Task: estimate the DFT-PBEsol result for the band of the Mo-Cl stretch of Cl bonded to Mo (mixed with the Hf-O stretch of O bonded to Hf and Mo; one mode per cell) at the reacting site before the step O-MoO2Cl* + H2O → O-MoO2(OH)* + HCl (earlier: MoO2Cl2 binds at O-H and loses Cl as HCl) on hydroxylated m-HfO2(-111) with 2.3 terminal and 2.3 bridging OH groups per nm² (cell covering 1.3 square nanometres) (remark: such values missed their lab check in r2SCAN+rVV10).
Answer: harmonic frequency ω 403 cm-1

Task: estimate the transition-state theory on RPBE//r2SCAN+rVV10 result for the reaction O-Co(iPr-amd)* + HCOOH → O-Co(O2CH)* + HiPr-amd (co-reactant's ligand exchange; following O-H* + Co(iPr-amd)2 → O-Co(iPr-amd)* + HiPr-amd; the grafted Co is bonded to one O and one OH of the surface; iPr-amd = N,N'-diisopropylacetamidinato) on α-cristobalite SiO2(101) with single silanols (one OH per surface Si) at 4.9 per nm² (cell cross-section 1.63 nm² parallel to the surface) (remark: r2SCAN+rVV10 missed its lab check on barriers; a lower path may exist; the reference surface isn't in its lowest form; the reference surface relaxed to a lower form).
Answer: log₁₀ of the first-order rate constant for reaction from the adsorbed state, in s⁻¹, at 100 °C 11.0, log₁₀ of the first-order rate constant for reaction from the adsorbed state, in s⁻¹, at 200 °C 11.5, log₁₀ of the first-order rate constant for reaction from the adsorbed state, in s⁻¹, at 300 °C 11.8 and log₁₀ of the first-order rate constant for reaction from the adsorbed state, in s⁻¹, at 400 °C 12.0